Simulation summary

ZrS2, nanosheet / DFT (LDA) / electron affinity: 5.58 eV
dehydroxylated pyrophyllite (Al2Si4O11) (P-1) / rev-vdW-DF2 / reciprocal of the direction-averaged inverse hole effective mass: 4.041 m₀
Na2TeF6 (P-31c) / DFT-r2SCAN / heat of formation: -2.56 eV per atom
FePd (R-3m) / DFT-PBEsol / volumetric mass density: 10.18 g/cm3 / ⟨d_NN⟩: 2.642 Å / lattice parameter a: 2.668 Å / cell length c: 12.88 Å / mean distance d_avg of the 12 nearest atoms from the Pd site: 2.655 Å
GaB3N2P2, nanosheet, uniaxial ΔL/L_0 = +2% along the in-plane direction orthogonal to a shortest lattice vector / DFT-r2SCAN / theoretical minimum direct band gap: 2.314 eV
Rb2CdPbTe4 (P4/nbm) / DFT-PBEsol / heat of formation: -0.53 eV per atom
CsNa2Sb (R-3m) / DFT-PBEsol (remark: without LO-TO splitting) / highest-frequency Γ mode without LO–TO splitting: 177 cm-1
Gd4BiSbS4 (P4/mmm) / DFT-r2SCAN (remark: without LO-TO splitting) / highest-frequency Γ mode without LO–TO splitting: 330 cm-1
chalcopyrite CdSnAs2, +2% [100] uniaxial strain, lateral dimensions fixed / optPBE-vdW / theoretical band-gap energy: 0.00 eV [experiment: unstrained CdSnAs2 (chalcopyrite, I-42d): band gap 0.26 eV (0 K)]
CoIn2 (Fddd), pressure: 5 GPa / DFT-PBEsol / DOS near E_F (about ±0.4 eV): 0.902 states/eV per atom
C16H28CuN2O2 (C2/c) / HSE06+D3(BJ) (remark: doubtful) / reciprocal of the direction-averaged inverse hole effective mass: 5.741 m₀
TiTaAl6 (C2/m) / WC / DOS near E_F (about ±0.2 eV): 0.318 states/eV per atom
orthorhombic MnAl6, uniaxial [001] strain of -1.5% / DFT (LDA) / theoretical band-gap energy: 0.00 eV [experiment: unstrained MnAl6 (Cmcm): band gap 0 eV (metallic, no gap)]
In2SnGeGa2Te6 (Amm2) / DFT-r2SCAN / lattice parameter a: 6.049 Å / b lattice parameter: 6.076 Å / cell length c: 18.81 Å / volumetric mass density: 6.369 g/cm3 / ⟨d_NN⟩: 2.945 Å
NiAl3 (Pmmm), biaxially strained by +1.6% in the (001) plane, cell otherwise fixed / vdW-DF / DOS near E_F (about ±0.2 eV): 0.449 states/eV per atom / avg. Fermi velocity v_F: 7.331 10⁵ m/s
Nb2Re2STe7 (P3m1) / DFT-HSE06 (remark: doubtful) / spin polarization near E_F: 13.48 %
Hf2ZrSn2Se10 (P-3m1), +2% biaxial strain in the (0001) plane, other dimensions held / HSE06+D3 / theoretical band-gap energy: 1.25 eV
CoNi2Pd (P4/mmm) / PBEsol+DMFT / max. long-lived d moment (PM state): 1.358 μB / largest equal-time local magnetic moment of any d shell: 1.790 μB / quasiparticle mass renormalisation: 2.901
Fe5Ga (C2/m), FM spin arrangement / DFT (LDA) / net magnetic moment μ: 1.61 μ_B/atom
Ba2RuCoO6 (Fm-3m) / DFT-PBEsol / net magnetic moment μ: 0.53 μ_B/atom
CuCo5 (Cmmm), biaxially strained by +2.25% in the (100) plane, cell otherwise fixed / HSE03 (remark: doubtful: the cells may be in different spin or electronic states, so their differences needn't come from the stated change) / DOS near E_F (about ±0.2 eV): 0.366 states/eV per atom / spin polarization near E_F: -44.12 % / largest local magnetic moment (spin contribution): 2.123 μB
C12H16NiO2S8 (P-1), pressure: 4 GPa / DFT (LDA) / reciprocal of the direction-averaged inverse hole effective mass: 1.273 m₀
ScOF (Pmmn) / HSE06+D3(BJ) / theoretical band-gap energy: 6.49 eV
GaAl3AsSb3 (P3m1), biaxially strained by +2% in the (10-10) plane, cell otherwise fixed / DFT (LDA) / theoretical band-gap energy: 0.00 eV